Relaxed structures from a DFT study of interstitial In near the interface of amorphous Al2O3 on amorphous InGaZn4O7

They can include metastable forms and reference structures, such as a clean host or a free molecule. Learned potentials proposed many of the starting structures, and made any amorphous part.

A periodic cell (Al52Ga11In12O155Zn44, charge +1), relaxed in r2SCAN:
274
Lattice="11 0 0 0 11 0 0 0 25.5228" pbc="T T T"
O 2.172 0.333 0.016
Al 3.616 1.36 0.095
Zn 3.526 4.404 0.116
O 5.472 3.92 0.244
O 8.555 7.772 0.192
Zn 0.56 1.35 0.278
Al 10.678 4.603 0.381
Zn 2.213 6.99 0.389
Zn 5.07 8.623 0.396
Zn 10.499 7.912 0.496
Ga 6.62 0.486 0.587
O 6.959 9.714 0.608
In 7.549 5.816 0.703
O 3.187 8.843 0.795
O 5.992 7.196 1.444
Zn 8.618 2.283 1.533
O 2.962 5.633 1.468
O 3.945 1.871 1.748
O 10.436 1.563 1.895
O 7.753 3.969 2.1
O 0.849 7.617 2.102
O 6.845 1.371 2.174
O 10.847 4.492 2.167
In 7.73 8.448 2.152
In 5.682 3.204 2.329
Zn 4.45 6.523 2.412
Zn 1.34 5.72 2.623
O 8.66 6.587 2.567
Zn 2.355 8.905 2.655
Zn 10.73 10.889 2.846
O 9.532 9.363 2.971
Ga 3.042 0.953 3.099
O 1.674 10.681 3.053
Zn 0.342 2.795 3.205
O 4.851 4.888 3.36
Zn 10.485 7.7 3.568
O 3.785 7.918 3.638
In 8.938 4.825 3.666
O 6.944 9.587 3.678
O 2.159 2.439 3.842
O 4.403 10.977 3.846
Zn 6.303 0.621 3.897
O 5.462 2.515 4.427
O 1.946 5.472 4.473
Zn 5.246 8.972 4.466
Ga 8.643 10.018 4.624
O 10.197 3.373 4.733
In 3.417 3.85 4.717
O 10.282 0.159 4.822
Zn 5.727 5.771 4.862
O 0.927 8.375 4.866
O 9.953 6.31 5.044
Zn 2.607 7.304 5.099
O 7.557 5.029 5.295
Zn 1.01 10.316 5.29
O 7.67 0.442 5.375
O 6.354 7.403 5.584
Zn 4.32 0.562 5.717
In 0.375 4.831 5.771
O 8.927 8.643 5.815
Zn 9.442 1.584 5.922
Ga 8.126 6.871 5.93
O 4.651 4.678 6.128
O 2.468 0.266 6.186
In 6.459 3.26 6.199
O 5.051 9.774 6.234
In 10.755 7.949 6.627
O 1.856 3.593 6.663
O 3.284 7.729 6.845
Zn 6.654 10.798 6.929
Zn 1.542 1.667 7.019
O 5.432 1.47 7.065
O 8.219 2.488 7.14
Zn 5.38 8.16 7.262
O 0.596 6.169 7.442
O 0.8 9.528 7.426
Zn 2.882 9.614 7.393
O 10.733 1.498 7.591
O 8.761 6.893 7.743
Zn 4.696 5.12 8.009
O 6.26 4.035 8.235
Zn 2.373 6.799 8.231
O 6.774 9.6 8.432
Zn 9.723 2.878 8.532
Ga 1.995 3.845 8.524
O 5.612 6.76 8.548
Zn 4.256 1.188 8.58
Zn 0.075 10.852 8.625
Zn 7.01 2.332 8.775
O 2.595 2.135 8.901
Zn 7.311 5.626 8.858
Zn 10.255 5.726 8.94
O 3.876 10.306 8.934
O 3.128 5.129 9.151
In 8.372 8.505 9.169
O 8.808 4.475 9.332
O 0.411 4.009 9.408
O 9.546 10.145 9.682
O 5.71 1.384 9.936
O 2.375 7.74 9.853
O 8.581 2.04 10.056
Zn 5.713 10.225 10.069
O 10.437 7.164 10.231
O 1.189 10.975 10.243
O 7.537 7.072 10.431
Zn 5.533 7.29 10.398
In 2.864 9.614 10.69
Ga 8.582 0.373 10.809
In 2.164 1.7 10.969
Ga 1.08 7.274 11.035
Ga 8.439 3.681 11.081
Zn 3.475 5.112 11.212
O 6.619 3.905 11.334
O 4.78 8.849 11.258
O 7.207 10.341 11.328
Ga 5.434 2.473 11.373
Zn 0.423 4.401 11.358
Zn 10.812 9.999 11.39
O 3.736 3.192 11.569
Zn 8.996 6.943 11.721
O 3.481 0.319 11.832
O 9.62 4.944 11.816
O 4.943 6.139 11.935
O 1.703 5.78 12.029
O 1.198 8.814 12.036
O 9.792 0.421 12.183
O 0.753 2.669 12.155
O 9.404 8.631 12.645
Zn 6.483 5.314 12.738
O 8.467 2.639 12.848
Zn 4.734 7.833 12.973
Zn 7.752 9.562 12.997
O 5.652 1.615 13.114
Ga 10.198 1.989 13.112
Al 4.136 0.528 13.423
O 8.006 6.217 13.601
Zn 0.02 8.576 13.669
Zn 9.674 5.281 13.759
O 3.008 7.529 13.861
Zn 4.311 3.282 13.957
Al 1.997 6.075 13.973
Ga 7.119 2.435 14.066
Zn 1.607 2.674 14.105
O 6.329 8.275 14.122
O 2.745 4.449 14.191
O 0.216 6.658 14.207
O 3.233 1.661 14.331
O 10.515 3.716 14.346
O 6.194 4.079 14.304
O 4.231 9.968 14.327
O 0.222 1.244 14.398
O 7.219 10.585 14.587
O 1.238 9.602 14.833
Al 2.862 8.908 14.929
Al 7.587 7.288 14.958
Al 5.792 9.72 15.233
Al 0.37 10.985 15.525
O 7.788 1.868 15.716
O 9.058 7.809 15.823
Al 8.132 0.163 15.937
Al 5.898 4.759 16.023
O 4.386 5.73 15.989
O 1.831 6.016 15.963
Al 0.183 6.696 16.03
O 9.719 10.412 15.951
O 4.594 3.267 16.116
Al 10.753 3.763 16.055
Al 2.985 4.466 16.086
O 1.503 3.272 16.185
O 6.917 6.332 16.275
O 5.34 0.138 16.513
O 10.089 5.398 16.564
O 3.188 8.403 16.587
O 6.356 8.881 16.709
Al 9.737 8.946 16.946
O 0.913 0.523 17.032
Al 4.824 1.763 17.001
O 7.375 4.111 16.973
O 0.328 8.169 17.064
O 9.851 2.828 17.183
Al 1.648 1.992 17.416
Al 3.515 6.527 17.375
Al 7.943 2.495 17.461
Al 8.48 5.396 17.461
O 7.74 0.04 17.704
Al 6.439 7.475 17.83
Al 1.912 8.634 17.815
O 3.292 1.518 17.876
O 3.096 4.748 17.883
Al 6.076 10.242 17.952
O 6.122 2.288 18.164
O 5.003 6.633 18.444
O 7.788 6.592 18.601
O 2.396 7.18 18.626
O 9.437 9.376 18.651
O 1.117 2.961 18.792
O 2.177 10.025 18.823
Al 10.294 3.073 18.981
O 8.834 1.888 19.053
O 9.181 4.546 19.065
O 6.067 8.851 19.117
Al 8.95 0.088 19.207
Al 3.272 0.347 19.212
O 5.019 0.08 19.286
Al 2.449 4.194 19.388
Al 5.525 3.112 19.59
O 6.339 4.659 19.96
O 3.792 3.099 20.059
O 1.123 5.242 20.089
Al 8.224 5.651 20.133
Al 5.157 5.959 20.074
Al 9.994 8.478 20.059
O 10.635 0.192 20.212
O 0.721 8.396 20.186
Al 2.031 6.941 20.346
Al 1.16 10.125 20.395
O 9.406 6.942 20.496
O 3.549 5.599 20.646
Al 5.059 8.65 20.579
O 7.726 10.944 20.553
Al 6.011 0.344 20.785
O 2.399 0.427 20.779
O 10.682 2.877 20.868
O 5.758 2.067 21.036
In 8.137 2.843 21.027
O 3.318 8.354 20.988
O 5.854 7.155 21.198
Al 0.6 4.28 21.447
O 9.403 9.175 21.593
Al 10.851 1.273 21.712
O 5.321 9.998 21.677
Al 4.1 2.688 21.845
O 2.241 3.716 22.092
O 8.294 5.593 22.064
O 1.832 6.638 22.149
Al 9.003 7.33 22.2
Al 8.344 10.482 22.231
O 0.82 10.2 22.347
Al 3.286 5.346 22.535
Al 2.354 0.328 22.596
O 9.273 1.109 22.561
O 3.952 1.163 22.756
O 4.716 4.09 22.816
Al 2.982 8.069 22.764
O 10.756 4.786 22.935
O 6.852 0.361 23.049
O 1.102 1.631 22.996
O 7.608 7.948 23.044
Al 5.969 7.208 23.108
O 4.207 6.83 23.179
O 10.43 7.526 23.261
Al 8.909 4.608 23.384
Al 10.592 9.333 23.433
Al 5.075 10.601 23.406
O 3.213 9.869 23.475
O 7.519 3.332 23.619
Al 7.963 1.602 23.721
Al 0.802 6.371 23.66
Al 1.653 3.266 23.838
O 8.938 9.954 23.895
Al 5.982 4.209 24.079
O 2.257 5.095 24.102
O 5.718 8.887 24.103
O 6.516 5.87 24.24
O 1.925 7.887 24.224
Al 7.677 8.896 24.589
O 3.042 2.751 24.797
Al 2.108 9.585 25.039
O 5.049 0.447 25.103
O 0.285 9.551 25.114
O 0.396 3.175 25.154
O 9.079 4.782 25.152
O 8.101 1.365 25.413
O 0.331 6.167 25.427

A periodic cell (Al52Ga11In12O155Zn44, charge +2, net moment 1 μB), relaxed in r2SCAN:
274
Lattice="11 0 0 0 11 0 0 0 25.5228" pbc="T T T"
Al 3.616 1.377 0.079
Zn 3.56 4.413 0.101
O 5.521 3.927 0.201
O 8.56 7.781 0.168
Zn 0.569 1.358 0.331
Al 10.681 4.611 0.405
Zn 2.202 7.028 0.426
Zn 5.067 8.623 0.384
Zn 10.498 7.924 0.51
Ga 6.59 0.489 0.596
O 6.96 9.724 0.593
In 7.54 5.804 0.71
O 3.19 8.873 0.783
O 2.97 5.633 1.446
O 5.982 7.193 1.409
Zn 8.609 2.271 1.558
O 3.948 1.893 1.724
O 10.42 1.564 1.908
O 7.753 3.957 2.11
O 0.866 7.624 2.099
In 7.732 8.445 2.14
O 6.832 1.366 2.177
O 10.849 4.504 2.184
In 5.688 3.211 2.335
Zn 4.45 6.53 2.41
O 8.625 6.568 2.53
Zn 1.359 5.716 2.632
Zn 2.373 8.932 2.668
Zn 10.744 10.883 2.865
O 9.538 9.354 2.958
O 1.681 10.71 2.97
Ga 3.044 0.971 3.087
Zn 0.337 2.796 3.221
O 4.855 4.895 3.351
Zn 10.516 7.723 3.591
O 3.788 7.924 3.632
In 8.941 4.833 3.67
O 6.942 9.587 3.658
O 2.164 2.454 3.829
O 4.394 10.99 3.84
Zn 6.292 0.627 3.91
O 5.462 2.527 4.424
O 1.96 5.478 4.478
Zn 5.258 8.965 4.471
Ga 8.633 10.015 4.612
O 10.195 3.372 4.741
In 3.424 3.851 4.726
O 10.275 0.156 4.821
Zn 5.73 5.773 4.861
O 0.935 8.388 4.882
O 9.97 6.31 5.019
Zn 2.615 7.314 5.107
O 7.563 5.042 5.301
O 7.664 0.438 5.37
Zn 0.961 10.31 5.381
O 6.348 7.41 5.581
Zn 4.305 0.553 5.718
In 0.383 4.83 5.771
O 8.933 8.632 5.785
Zn 9.437 1.585 5.923
Ga 8.119 6.878 5.931
O 4.659 4.684 6.129
O 2.457 0.262 6.198
In 6.457 3.261 6.205
O 5.052 9.777 6.229
In 10.741 7.931 6.645
O 1.866 3.594 6.668
O 3.286 7.734 6.854
Zn 6.649 10.806 6.932
Zn 1.548 1.672 7.038
O 5.419 1.471 7.058
O 8.213 2.481 7.141
Zn 5.383 8.168 7.27
O 0.602 6.158 7.447
O 0.781 9.527 7.428
Zn 2.881 9.612 7.407
O 10.733 1.493 7.59
O 8.785 6.912 7.735
Zn 4.701 5.126 8.011
O 6.26 4.034 8.239
Zn 2.375 6.799 8.238
O 6.773 9.599 8.428
Zn 9.724 2.874 8.53
Ga 1.999 3.848 8.531
O 5.622 6.762 8.549
Zn 4.254 1.188 8.581
Zn 0.071 10.855 8.639
Zn 7.011 2.331 8.781
O 2.598 2.139 8.918
Zn 7.312 5.622 8.87
O 3.876 10.307 8.941
Zn 10.264 5.72 8.953
O 3.134 5.131 9.157
In 8.368 8.509 9.18
O 8.812 4.473 9.33
O 0.417 4.002 9.42
O 9.552 10.139 9.696
O 5.709 1.382 9.937
O 2.374 7.742 9.859
O 8.587 2.034 10.052
Zn 5.714 10.225 10.07
O 10.442 7.158 10.241
O 1.187 10.971 10.254
O 7.542 7.066 10.434
Zn 5.535 7.293 10.4
In 2.865 9.614 10.699
Ga 8.588 0.373 10.816
In 2.157 1.699 10.982
Ga 1.085 7.269 11.045
Ga 8.442 3.673 11.08
Zn 3.477 5.116 11.209
O 6.62 3.903 11.327
O 4.783 8.85 11.266
O 7.215 10.327 11.321
Ga 5.433 2.471 11.371
Zn 0.432 4.391 11.37
Zn 10.816 9.991 11.408
O 3.739 3.197 11.607
Zn 9.003 6.932 11.725
O 3.472 0.318 11.843
O 9.627 4.931 11.82
O 4.944 6.14 11.936
O 1.707 5.775 12.041
O 1.201 8.806 12.056
O 9.789 0.407 12.2
O 0.753 2.663 12.186
Zn 6.485 5.311 12.729
O 9.409 8.608 12.675
O 8.456 2.621 12.826
Zn 4.737 7.829 12.977
Zn 7.767 9.561 12.992
O 5.644 1.609 13.109
Ga 10.189 1.98 13.129
Al 4.137 0.519 13.43
O 8.009 6.198 13.602
Zn 0.031 8.549 13.688
Zn 9.678 5.26 13.761
Zn 4.284 3.284 13.919
O 3.013 7.513 13.875
Ga 7.108 2.439 14.044
Al 1.997 6.064 13.984
Zn 1.602 2.641 14.134
O 6.333 8.259 14.141
O 2.708 4.428 14.218
O 0.222 6.622 14.236
O 6.178 4.075 14.295
O 4.241 9.955 14.331
O 0.212 1.228 14.422
O 3.237 1.641 14.36
O 10.449 3.671 14.379
O 7.217 10.588 14.574
Al 2.873 8.895 14.937
O 1.246 9.584 14.862
Al 7.603 7.272 14.953
Al 5.808 9.708 15.231
Al 0.37 10.965 15.543
O 7.79 1.876 15.687
O 9.085 7.751 15.838
Al 8.148 0.174 15.905
O 9.711 10.379 15.939
Al 5.883 4.742 16.012
O 4.382 5.718 15.994
O 1.844 6.015 16.011
O 4.566 3.264 16.096
Al 10.698 3.702 16.083
Al 2.971 4.446 16.099
Al 0.175 6.659 16.062
O 1.461 3.26 16.222
O 6.924 6.32 16.28
O 5.327 0.125 16.518
O 10.082 5.35 16.601
O 3.21 8.395 16.597
O 6.442 8.913 16.715
Al 9.738 8.922 16.942
Al 4.778 1.754 16.961
O 7.36 4.092 16.979
O 0.87 0.512 17.066
O 0.328 8.149 17.09
O 9.815 2.755 17.243
Al 8.439 5.405 17.433
Al 3.505 6.511 17.369
Al 1.611 1.982 17.451
Al 7.884 2.451 17.457
O 7.76 0.148 17.696
Al 6.433 7.488 17.819
Al 1.924 8.626 17.81
O 3.267 1.52 17.875
O 3.113 4.716 17.906
Al 6.089 10.275 17.952
O 6.077 2.287 18.119
O 5.012 6.617 18.442
O 7.783 6.605 18.596
O 2.402 7.173 18.633
O 9.412 9.391 18.637
O 1.098 2.949 18.848
O 2.198 10.021 18.818
Al 10.263 3.083 19.012
O 9.16 4.543 19.101
O 6.034 8.865 19.094
Al 8.942 0.106 19.203
Al 3.28 0.355 19.211
O 8.741 1.943 19.177
O 5.028 0.119 19.307
Al 2.459 4.187 19.41
Al 5.533 3.091 19.565
O 6.377 4.627 19.976
Al 9.997 8.507 20.043
O 3.826 3.044 20.087
O 1.128 5.243 20.105
Al 8.237 5.692 20.113
Al 5.178 5.934 20.064
O 10.619 0.223 20.169
O 0.723 8.421 20.189
Al 2.032 6.953 20.345
Al 1.148 10.154 20.354
O 9.41 6.973 20.481
O 7.718 10.875 20.53
O 3.568 5.567 20.643
Al 5.055 8.636 20.563
Al 6.024 0.337 20.802
O 2.368 0.45 20.76
O 10.603 2.9 20.908
O 6.02 2.099 20.971
In 8.097 2.834 21.041
O 3.324 8.338 20.984
O 5.873 7.142 21.179
Al 0.59 4.281 21.451
O 9.439 9.19 21.599
Al 10.847 1.253 21.712
O 5.317 9.978 21.667
Al 3.957 2.766 21.883
O 8.346 5.562 22.031
O 2.254 3.71 22.08
O 1.849 6.644 22.149
Al 9.031 7.336 22.187
Al 8.318 10.452 22.201
O 0.766 10.289 22.328
O 9.19 1.167 22.459
Al 3.3 5.382 22.537
Al 2.347 0.356 22.578
O 3.977 1.179 22.66
O 4.728 4.109 22.795
Al 2.998 8.079 22.764
O 6.831 0.355 23.011
O 1.092 1.674 22.984
O 10.783 4.779 22.959
O 7.631 7.971 23.012
Al 5.993 7.214 23.088
O 4.23 6.844 23.177
O 10.447 7.533 23.253
Al 8.946 4.637 23.402
Al 10.583 9.352 23.416
O 3.199 9.893 23.446
Al 5.073 10.587 23.39
O 7.564 3.309 23.465
Al 7.949 1.564 23.72
Al 0.827 6.388 23.675
Al 1.639 3.29 23.859
O 8.928 10.006 23.877
Al 6.013 4.207 24.032
O 2.267 5.102 24.088
O 5.73 8.886 24.087
O 6.583 5.855 24.177
O 1.942 7.895 24.224
Al 7.684 8.911 24.582
O 3.08 2.764 24.741
Al 2.103 9.603 25.032
O 5.039 0.453 25.07
O 0.281 9.556 25.092
O 0.423 3.185 25.193
O 9.073 4.749 25.164
O 8.053 1.405 25.409
O 0.326 6.173 25.426
O 2.167 0.361 25.49

A periodic cell (Al52Ga11In12O155Zn44, charge +3), relaxed in r2SCAN:
274
Lattice="11 0 0 0 11 0 0 0 25.5228" pbc="T T T"
Al 3.682 1.398 0.033
Zn 3.562 4.453 0.118
O 5.579 4.058 0.194
O 8.639 7.78 0.201
Zn 0.617 1.362 0.341
Zn 5.125 8.581 0.303
Al 10.634 4.619 0.356
Zn 2.193 7.04 0.466
Ga 6.617 0.422 0.613
Zn 10.532 7.94 0.648
O 6.962 9.656 0.555
In 7.467 5.621 0.824
O 3.296 8.894 0.806
O 5.976 7.102 1.288
O 2.969 5.636 1.464
Zn 8.646 2.176 1.609
O 4.007 1.893 1.687
O 10.471 1.527 1.908
O 10.831 4.489 2.148
O 0.926 7.618 2.143
In 7.757 8.376 2.115
O 6.84 1.297 2.187
O 7.771 3.834 2.174
In 5.704 3.15 2.385
Zn 4.477 6.51 2.403
O 8.472 6.459 2.548
Zn 1.346 5.676 2.639
Zn 2.474 8.943 2.699
O 1.737 10.711 2.833
Zn 10.808 10.825 2.848
O 9.587 9.291 2.919
Ga 3.078 0.97 3.055
Zn 0.362 2.782 3.206
O 4.902 4.876 3.34
O 3.844 7.891 3.645
O 6.978 9.543 3.617
In 8.971 4.786 3.699
Zn 10.607 7.751 3.681
O 2.203 2.456 3.784
O 4.4 10.972 3.827
Zn 6.297 0.576 3.929
O 5.462 2.494 4.444
O 1.99 5.466 4.474
Zn 5.324 8.913 4.488
Ga 8.658 9.985 4.574
O 10.237 3.337 4.744
In 3.443 3.838 4.736
O 10.295 0.126 4.788
Zn 5.772 5.75 4.859
O 0.99 8.391 4.947
O 10.02 6.273 4.98
Zn 2.657 7.295 5.124
O 7.691 0.398 5.349
O 7.6 5.021 5.333
Zn 0.929 10.303 5.476
O 6.377 7.39 5.589
Zn 4.311 0.517 5.717
O 8.992 8.586 5.712
In 0.418 4.813 5.774
Zn 9.456 1.561 5.911
Ga 8.148 6.862 5.928
O 4.685 4.679 6.124
O 2.467 0.243 6.212
In 6.467 3.242 6.221
O 5.1 9.765 6.214
O 1.904 3.581 6.663
In 10.751 7.909 6.704
O 3.316 7.736 6.871
Zn 6.679 10.803 6.937
O 5.431 1.448 7.055
Zn 1.581 1.664 7.064
O 8.219 2.438 7.138
Zn 5.412 8.171 7.287
Zn 2.883 9.598 7.431
O 0.633 6.132 7.454
O 0.773 9.529 7.459
O 10.749 1.489 7.572
O 8.846 6.943 7.723
Zn 4.716 5.118 8.008
O 6.266 4.013 8.247
Zn 2.404 6.794 8.249
O 6.792 9.583 8.427
Zn 9.73 2.865 8.52
Ga 2.012 3.85 8.532
Zn 4.267 1.185 8.581
O 5.641 6.749 8.553
Zn 0.07 10.873 8.661
Zn 7.022 2.312 8.789
O 2.612 2.14 8.921
Zn 7.306 5.604 8.901
O 3.889 10.303 8.944
Zn 10.279 5.711 8.964
O 3.151 5.13 9.157
In 8.388 8.508 9.21
O 8.821 4.47 9.316
O 0.428 3.993 9.419
O 9.563 10.148 9.712
O 5.713 1.379 9.943
O 2.369 7.758 9.857
O 8.602 2.035 10.052
Zn 5.723 10.224 10.07
O 10.441 7.168 10.234
O 1.194 10.984 10.264
O 7.547 7.054 10.437
Zn 5.539 7.298 10.402
In 2.872 9.624 10.707
Ga 8.592 0.38 10.827
In 2.161 1.712 10.988
Ga 1.081 7.284 11.044
Ga 8.447 3.676 11.077
Zn 3.478 5.128 11.207
O 6.62 3.915 11.312
O 4.788 8.855 11.267
O 7.227 10.316 11.313
Ga 5.431 2.483 11.366
Zn 0.44 4.396 11.371
Zn 10.828 10.013 11.424
O 3.738 3.211 11.616
Zn 9.006 6.933 11.732
O 3.47 0.328 11.85
O 9.633 4.939 11.812
O 4.939 6.152 11.938
O 1.71 5.788 12.037
O 1.203 8.815 12.064
O 9.782 0.411 12.224
O 0.754 2.671 12.191
Zn 6.478 5.316 12.72
O 9.409 8.605 12.682
O 8.447 2.628 12.809
Zn 4.736 7.842 12.98
Zn 7.781 9.579 12.997
O 5.638 1.625 13.101
Ga 10.186 1.996 13.133
Al 4.138 0.535 13.434
O 8.001 6.193 13.598
Zn 0.031 8.556 13.694
Zn 9.68 5.266 13.756
Zn 4.264 3.305 13.918
O 3.014 7.526 13.884
Ga 7.093 2.467 14.024
Al 1.998 6.079 13.976
Zn 1.602 2.652 14.144
O 2.684 4.441 14.24
O 0.228 6.621 14.234
O 6.326 8.271 14.152
O 6.148 4.094 14.294
O 4.239 9.969 14.334
O 0.219 1.245 14.426
O 3.24 1.651 14.376
O 10.422 3.66 14.369
O 7.209 10.615 14.561
Al 7.596 7.275 14.938
Al 2.871 8.913 14.939
O 1.238 9.594 14.882
Al 5.811 9.729 15.226
Al 0.367 10.986 15.55
O 7.776 1.915 15.66
O 9.085 7.752 15.806
Al 8.152 0.22 15.875
O 9.697 10.396 15.902
Al 5.858 4.753 16.016
O 4.369 5.738 16.019
O 1.845 6.044 16.041
O 4.524 3.288 16.106
Al 10.655 3.681 16.074
Al 2.949 4.464 16.127
Al 0.166 6.655 16.055
O 1.425 3.281 16.252
O 6.921 6.344 16.29
O 5.314 0.147 16.516
O 10.058 5.344 16.553
O 3.195 8.425 16.606
O 6.485 8.97 16.719
Al 9.721 8.94 16.892
Al 4.721 1.766 16.95
O 7.33 4.108 16.975
O 0.817 0.534 17.092
O 0.295 8.145 17.098
O 9.78 2.728 17.248
Al 8.417 5.437 17.388
Al 3.479 6.547 17.37
Al 1.559 2.006 17.485
Al 7.831 2.453 17.45
O 7.78 0.261 17.686
Al 6.444 7.542 17.817
Al 1.892 8.643 17.8
O 3.216 1.521 17.883
O 3.095 4.743 17.944
Al 6.095 10.331 17.945
O 6.029 2.29 18.102
O 4.993 6.713 18.442
O 7.838 6.692 18.582
O 2.383 7.209 18.648
O 9.386 9.418 18.588
O 2.124 10.019 18.843
O 1.046 2.978 18.894
Al 10.215 3.148 18.997
O 9.149 4.602 18.999
O 6.07 8.925 19.095
Al 8.948 0.161 19.195
Al 3.225 0.347 19.215
O 4.983 0.146 19.304
O 8.706 2.035 19.255
Al 2.406 4.23 19.446
Al 5.495 3.107 19.546
O 6.313 4.655 19.851
Al 9.896 8.386 19.916
Al 8.188 5.653 20.05
Al 5.135 5.951 20.024
O 3.788 3.04 20.1
O 1.078 5.32 20.121
O 10.603 0.303 20.201
O 0.625 8.403 20.202
Al 2.008 6.997 20.358
Al 1.068 10.147 20.381
Al 5.068 8.656 20.54
O 7.703 10.965 20.489
O 3.538 5.579 20.647
O 9.355 6.875 20.652
O 2.323 0.436 20.774
Al 6.006 0.383 20.761
O 6.111 2.149 20.931
O 10.483 3.029 20.961
O 3.344 8.345 21
In 8.102 2.828 21.122
O 5.899 7.142 21.147
O 9.301 9.224 21.387
Al 0.434 4.461 21.494
O 5.346 10.003 21.637
Al 10.856 1.38 21.686
O 8.259 4.817 21.661
Al 3.804 2.791 21.875
O 2.14 3.773 22.075
Al 8.356 10.532 22.121
O 1.869 6.698 22.182
Al 9.239 7.65 22.213
O 9.176 1.246 22.436
O 0.779 10.272 22.389
Al 3.264 5.406 22.539
Al 2.356 0.34 22.587
O 3.966 1.205 22.626
O 4.642 4.092 22.768
Al 3.044 8.083 22.794
O 10.623 5.091 22.943
O 6.877 0.317 23.01
O 1.103 1.688 22.969
Al 6.061 7.134 23.006
O 7.789 7.692 23.096
O 4.286 6.814 23.199
O 10.582 7.757 23.291
O 7.454 3.168 23.449
Al 8.533 4.825 23.439
Al 5.137 10.559 23.363
O 3.279 9.886 23.451
Al 10.724 9.491 23.636
Al 0.8 6.438 23.698
Al 7.96 1.51 23.774
O 8.973 9.964 23.783
Al 1.659 3.304 23.869
O 6.803 5.619 23.853
Al 5.938 4.082 23.971
O 5.865 8.817 23.99
O 2.24 5.123 24.098
O 1.994 7.935 24.281
Al 7.757 8.835 24.57
O 3.137 2.81 24.727
O 5.1 0.457 25.028
Al 2.205 9.626 25.092
O 0.415 3.196 25.155
O 8.989 4.718 25.17
O 0.368 9.642 25.274
O 2.234 0.409 25.404
O 8.117 1.306 25.447
O 0.294 6.202 25.441
